Calculated properties

Tl3AgH4 (space group Imm2) by LAK (remark: doubtful) => hole effective mass (harmonic mean over directions) 0.449 m_e
CsBrF2 (space group P63/mmc) by DFT-r2SCAN (remark: doubtful) => hole effective mass (harmonic mean over directions) 3.538 m_e
SiAsS (space group P-1), 2D form, layer count 1 by DFT (LDA) => hole effective mass (harmonic mean over directions) 1.372 m_e
Ti2Si3C5 (space group Cm) by DFT-PBEsol (remark: doubtful) => hole effective mass (harmonic mean over directions) 1.900 m_e
demicheleite-(Cl) (BiSCl) (space group Pnma) by rev-vdW-DF2 => hole effective mass (harmonic mean over directions) 0.748 m_e
CdI2-type SiS2 (space group P-3m1), sheet, 1 layer by DFT (LDA) => hole effective mass (harmonic mean over directions) 0.318 m_e
CuAg3Zn2Si2S8 (space group P1) by DFT-PBEsol => hole effective mass (harmonic mean over directions) 0.706 m_e, alloy formation enthalpy from the Pmn21 parent compounds Cu2ZnSiS4 and Ag2ZnSiS4 8.317 meV/atom
Al2Se5 (space group C2/m), sheet, 1 layer by TASK => hole effective mass (harmonic mean over directions) 1.293 m_e
hexagonal perovskite Ba5Nb4O15 by DFT-PBEsol (remark: doubtful) => hole effective mass (harmonic mean over directions) 1.472 m_e
USb2O6 (space group C2/m), 2D form, 2 layers thick by rVV10 => hole effective mass (harmonic mean over directions) 1.795 m_e
CaOCl (space group C2/m) by r2SCAN+D3(BJ)-ATM (remark: doubtful) => hole effective mass (harmonic mean over directions) 2.446 m_e
In2S3 (space group Cm), 2D form, 2 layers thick by rVV10 (remark: doubtful) => hole effective mass (harmonic mean over directions) 1.956 m_e
HfSeH2 (space group R-3m), 2D form, 2 layers thick by DFT-PBEsol => hole effective mass (harmonic mean over directions) 0.564 m_e
ordered AlGaSe0.25S0.25Te2.5 (space group P1) by mTASK => hole effective mass (harmonic mean over directions) 0.619 m_e
ordered Cd0.8Zn0.2Se0.2Te0.8 (space group R3m) by DFT (LDA) => hole effective mass (harmonic mean over directions) 0.108 m_e
GaB4As5 (space group Imm2) by LAK (remark: doubtful) => hole effective mass (harmonic mean over directions) 0.255 m_e
SrH2PbO2Br2 (space group Cm) by DFT-PBEsol => hole effective mass (harmonic mean over directions) 1.645 m_e, Hill shear modulus 12.41 GPa, Young's modulus E in the Hill approximation 32.70 GPa, Hill-averaged Poisson ratio 0.318, aggregate compressional wave velocity VP 2.938 km/s
Ba4SrCaO6 (space group C2/m) by DFT-r2SCAN (remark: doubtful) => hole effective mass (harmonic mean over directions) 0.966 m_e
LaBiO2IBr (space group Imm2) by vdW-DF-C09 => hole effective mass (harmonic mean over directions) 1.262 m_e
As4S3O (space group P1) by r2SCAN+D3(BJ) => hole effective mass (harmonic mean over directions) 0.770 m_e, Hill shear modulus 14.35 GPa, Young's modulus E in the Hill approximation 35.31 GPa, maximum phonon frequency at Γ (simulation cell) 532.6 cm⁻¹, Hill-averaged Poisson ratio 0.231
Mg6SSe5 (space group C2/m) by GLLB-SC => hole effective mass (harmonic mean over directions) 0.459 m_e
GaS (space group C2/m) by rVV10 => hole effective mass (harmonic mean over directions) 0.658 m_e
RbTlIn2I4 (space group P2/m) by mBEEF (remark: doubtful) => hole effective mass (harmonic mean over directions) 0.454 m_e
ordered Mg0.25Hg0.5Zn0.25Te (space group R3m) by r2SCAN+D4 => hole effective mass (harmonic mean over directions) 0.104 m_e